Computed values

When vanadium pentoxide (Pnma, no. 62) (element: O) is calculated with r²SCAN, the avg. screening shift (O 1s) is 0.82 eV. We ran r²SCAN on a neutral oxygen-site vacancy in Ni1 O6 V3 (R3, no. 146) (O-rich) and found that its ΔE_f is 4.86 eV.